Computed values

- OH-terminated m-ZrO2(001) (7.5 bridging OH nm⁻²), surface O atom (bonded to 4 Zr; 2.6 Å below the surface's top heavy atom; one of 8 alike): r2SCAN+rVV10 shortest O–Zr bond length 2.09 Å, O-Zr bond length (max) 2.27 Å